Calculations on the gas-phase dissociative ionization e⁻ + In(iPr)2 → In(iPr)⁺ + iPr + 2 e⁻ with ωB97M-V//ωB97X-D3(BJ) (remark: not checked against measurements) yield a thermodynamic energy threshold E$_{thr}$ at 0 K of 7.40 eV.

With B2GP-PLYP-D3(BJ)//ωB97X-D3(BJ), we obtain for the gas-phase dipolar dissociation e⁻ + InS → In⁺ + S⁻ + e⁻ (remark: not checked against measurements) a thermodynamic energy threshold E$_{thr}$ at 0 K of 6.77 eV.

With PBE0-D3(BJ)//ωB97X-D3(BJ), we obtain for the gas-phase dissociative electron attachment e⁻ + SiH3(NHtBu) → SiH2(NHtBu) + H⁻ (remark: not checked against measurements) a thermodynamic energy threshold E$_{thr}$ at 0 K of 3.02 eV.

Calculations on electron-impact cracking of CH$_2$FCF$_2$ gas to C$_2$HF$_3$⁺ + H + 2e⁻ (parent molecule: 1,1,2-trifluoroethyl radical) with CCSD(T)//ωB97X-D3(BJ) (remark: not checked against measurements) yield a thermodynamic energy threshold E$_{thr}$ at 0 K of 11.88 eV.

Calculations on the dissociation of an isolated AlCl3(PH3) molecule into AlCl2(PH3) and Cl⁻ upon capture of a free electron with B2GP-PLYP-D3(BJ)//ωB97X-D3(BJ) (remark: not checked against measurements) yield a thermodynamic energy threshold E$_{thr}$ at 0 K of 1.67 eV.

Calculations on the gas-phase dissociative electron attachment e⁻ + Ta(NtBu)(NEt2) → Ta(NtBu)⁻ + NEt2 with B2GP-PLYP-D3(BJ)//ωB97X-D3(BJ) (remark: not checked against measurements; spin-contaminated) yield a thermodynamic energy threshold E$_{thr}$ at 0 K of 3.66 eV.

Calculations on the gas-phase dissociative electron attachment e⁻ + MoCl3(PMe3)2 → MoCl2(PMe3)2 + Cl⁻ with ωB97M-V//ωB97X-D3(BJ) (remark: not checked against measurements; a ground state's spin is unsure) yield a thermodynamic energy threshold E$_{thr}$ at 0 K of 0.01 eV.

Calculations on the gas-phase ion-pair formation e⁻ + WCp(CO) → WCp⁻ + CO⁺ + e⁻ with B2GP-PLYP-D3(BJ)//ωB97X-D3(BJ) (remark: not checked against measurements; a ground state's spin is unsure; spin-contaminated) yield a thermodynamic energy threshold E$_{thr}$ at 0 K of 15.59 eV.

Calculations on the gas-phase dissociative electron attachment e⁻ + Zr(OEt)4 → Zr(OEt)3 + OEt⁻ with PBE0-D3(BJ)//ωB97X-D3(BJ) (remark: not checked against measurements) yield a thermodynamic energy threshold E$_{thr}$ at 0 K of 3.18 eV.

Calculations on the gas-phase dissociative ionization e⁻ + InCl(NH2)2 → InCl(NH2)⁺ + NH2 + 2 e⁻ with ωB97M-V//ωB97X-D3(BJ) (remark: not checked against measurements) yield a thermodynamic energy threshold E$_{thr}$ at 0 K of 10.43 eV.

Calculations on the O-loss channel forming SeF$_4$⁻ in DEA to gaseous SeOF$_4$ with r2SCAN-D4//ωB97X-D3(BJ) (remark: not checked against measurements) yield a thermodynamic energy threshold E$_{thr}$ at 0 K of -0.43 eV.

Calculations on the gas-phase dissociative ionization e⁻ + Mo(NCMe) → Mo + MeCN⁺ + 2 e⁻ (NCMe: acetonitrile) with ωB97M-V//ωB97X-D3(BJ) (remark: not checked against measurements) yield a thermodynamic energy threshold E$_{thr}$ at 0 K of 12.44 eV.

With CCSD(T)//ωB97X-D3(BJ), we obtain for the gas-phase dissociative electron attachment e⁻ + NiOF → NiF⁻ + O (remark: not checked against measurements; some of this molecule's thresholds have a large triples correction; a ground state's spin is unsure; an electronic state is unsure) a thermodynamic energy threshold E$_{thr}$ at 0 K of 2.76 eV.

Calculations on the gas-phase ion-pair formation e⁻ + SnH3(NHtBu) → SnH3⁻ + NHtBu⁺ (rearranged) + e⁻ with r2SCAN-D4//ωB97X-D3(BJ) (remark: not checked against measurements) yield a thermodynamic energy threshold E$_{thr}$ at 0 K of 5.81 eV.

With PBE0-D3(BJ)//ωB97X-D3(BJ), we obtain for the dissociation of an isolated RuF(NH2) molecule into Ru(NH2) and F⁻ upon capture of a free electron (remark: not checked against measurements) a thermodynamic energy threshold E$_{thr}$ at 0 K of 1.72 eV.

With ωB97M-V//ωB97X-D3(BJ), we obtain for ion-pair production in the gas phase (e + COBr → CO⁺ + Br⁻ + e) (remark: not checked against measurements) a thermodynamic energy threshold E$_{thr}$ at 0 K of 10.83 eV.

With r2SCAN-D4//ωB97X-D3(BJ), we obtain for the gas-phase ion-pair formation e⁻ + GeMe(NMe2) → Ge(NMe2)⁺ + CH3⁻ + e⁻ (remark: not checked against measurements) a thermodynamic energy threshold E$_{thr}$ at 0 K of 9.20 eV.

With ωB97M-V//ωB97X-D3(BJ), we obtain for the dissociation of an isolated CH$_2$FBr molecule into CH$_2$F and Br⁻ upon capture of a free electron (remark: not checked against measurements) a thermodynamic energy threshold E$_{thr}$ at 0 K of -0.35 eV.

Calculations on the reaction HfCl$_2$(NH$_2$)(g) + e⁻ → HfCl$_2$⁺(g) + NH$_2$(g) + 2e⁻ with ωB97M-V//ωB97X-D3(BJ) (remark: not checked against measurements) yield a thermodynamic energy threshold E$_{thr}$ at 0 K of 12.08 eV.

With B2GP-PLYP-D3(BJ)//ωB97X-D3(BJ), we obtain for the gas-phase dissociative electron attachment e⁻ + TaCl4(SMe) → TaCl3(SMe)⁻ + Cl (remark: not checked against measurements) a thermodynamic energy threshold E$_{thr}$ at 0 K of 2.33 eV.

With PBE0-D3(BJ)//ωB97X-D3(BJ), we obtain for the gas-phase dissociative ionization e⁻ + RhCp(C2Me2)(CO) → RhCp(C2Me2)⁺ + CO + 2 e⁻ (C2Me2: 2-butyne) (remark: not checked against measurements) a thermodynamic energy threshold E$_{thr}$ at 0 K of 8.24 eV.

With CCSD(T)//ωB97X-D3(BJ), we obtain for the gas-phase dissociative ionization e⁻ + AsHF2 → AsHF⁺ + F + 2 e⁻ (remark: not checked against measurements) a thermodynamic energy threshold E$_{thr}$ at 0 K of 13.86 eV.

With CCSD(T)//ωB97X-D3(BJ), we obtain for electron-impact cracking of GaCl$_2$(AsH$_3$) gas to GaCl(AsH$_3$)⁺ + Cl + 2e⁻ (remark: not checked against measurements) a thermodynamic energy threshold E$_{thr}$ at 0 K of 10.64 eV.

Calculations on the gas-phase dissociative electron attachment e⁻ + HfEtCl3 → HfEtCl2 + Cl⁻ with ωB97M-V//ωB97X-D3(BJ) (remark: not checked against measurements) yield a thermodynamic energy threshold E$_{thr}$ at 0 K of 1.87 eV.